DFT results

Formula  Space group  Method  Result
Ba-Sr-Zn compound Ba4SrZn  P4/mmm, tetragonal  r2SCAN meta-GGA  electric field gradient Vzz at Sr -2.33 ×10²¹ V/m²; abs(CQ) for Sr 17.2 MHz; highest NQR transition frequency for Sr 2.86 MHz; electric field gradient Vzz at Zn 1.79 ×10²¹ V/m²; abs(CQ) for Zn 5.29 MHz; highest NQR transition frequency for Zn 1.59 MHz
Mn-Rh-Ir compound MnRhIr2  P4/mmm, tetragonal  r2SCAN meta-GGA  electric field gradient Vzz at Mn 1.17 ×10²¹ V/m²; electric field gradient Vzz at Rh -1.29 ×10²¹ V/m²
radium gold fluoride RaAu2F8  I-4, tetragonal  r2SCAN meta-GGA  electric field gradient Vzz at Au -16.1 ×10²¹ V/m²; (Vxx − Vyy)/Vzz at the Au site 0.16; abs(CQ) for Au 212 MHz; highest NQR transition frequency for Au 107 MHz
Ca5Pt2Sn  I4/mcm  r2SCAN meta-GGA  electric field gradient Vzz at Pt -19.4 ×10²¹ V/m²; (Vxx − Vyy)/Vzz at the Pt site 0.03
Cr-Ru-Ir compound Cr6RuIr5  Immm, orthorhombic  r2SCAN meta-GGA  electric field gradient Vzz at Ru 2.81 ×10²¹ V/m²; abs(CQ) for Ru 31.3 MHz; highest NQR transition frequency for Ru 9.37 MHz
BaIrN  P42/mmc  r2SCAN meta-GGA  electric field gradient Vzz at Ir -56.1 ×10²¹ V/m²; (Vxx − Vyy)/Vzz at the Ir site 0.13
Ni-Pd-Pt-Au compound NiPdPtAu  P4mm, tetragonal  r2SCAN meta-GGA  electric field gradient Vzz at Pt 1.77 ×10²¹ V/m²; (Vxx − Vyy)/Vzz at the Pt site 0.00; electric field gradient Vzz at Au 1.14 ×10²¹ V/m²; (Vxx − Vyy)/Vzz at the Au site 0.00
Cu5AuAl2  Pbam  r2SCAN meta-GGA  electric field gradient Vzz at Au -8.44 ×10²¹ V/m²; (Vxx − Vyy)/Vzz at the Au site 0.83; abs(CQ) for Au 112 MHz; highest NQR transition frequency for Au 61.8 MHz
Ti-Ir-Pt compound TiIrPt2  P4/mmm, tetragonal  r2SCAN meta-GGA  electric field gradient Vzz at Ir -5.99 ×10²¹ V/m²; (Vxx − Vyy)/Vzz at the Ir site 0.00
Mg8AuGa2  C2/m  r2SCAN meta-GGA  electric field gradient Vzz at Au -8.63 ×10²¹ V/m²; (Vxx − Vyy)/Vzz at the Au site 0.03; abs(CQ) for Au 114 MHz; highest NQR transition frequency for Au 57.1 MHz
lithium strontium mercury antimonide Li3Sr2HgSb4  P-4m2, tetragonal  r2SCAN+rVV10  electric field gradient Vzz at Hg -1.09 ×10²¹ V/m²; (Vxx − Vyy)/Vzz at the Hg site 0.00
Li3Ba2HgSb4  P-4m2  r2SCAN+rVV10  electric field gradient Vzz at Hg -0.31 ×10²¹ V/m²; (Vxx − Vyy)/Vzz at the Hg site 0.00
strontium yttrium iridium oxide Sr3YIrO6  R-3c, rhombohedral  r2SCAN meta-GGA  electric field gradient Vzz at Ir 5.46 ×10²¹ V/m²; (Vxx − Vyy)/Vzz at the Ir site 0.00; abs(CQ) for Ir 108 MHz; highest NQR transition frequency for Ir 53.9 MHz
Hf3Ir2AuAl3  P-62m  r2SCAN meta-GGA  electric field gradient Vzz at Hf 19.3 ×10²¹ V/m²; (Vxx − Vyy)/Vzz at the Hf site 0.14; abs(CQ) for Hf 1573 MHz; highest NQR transition frequency for Hf 336 MHz; electric field gradient Vzz at Ir 44.3 ×10²¹ V/m²; (Vxx − Vyy)/Vzz at the Ir site 0.00
lithium barium gold oxide LiBa4AuO6  Cmcm, orthorhombic  r2SCAN meta-GGA  electric field gradient Vzz at Au 30.9 ×10²¹ V/m²; (Vxx − Vyy)/Vzz at the Au site 0.35
potassium silver gold hydride K2AgAuH6  I4/mmm, tetragonal  r2SCAN meta-GGA  electric field gradient Vzz at Au 73.6 ×10²¹ V/m²; (Vxx − Vyy)/Vzz at the Au site 0.00; abs(CQ) for Au 974 MHz; highest NQR transition frequency for Au 487 MHz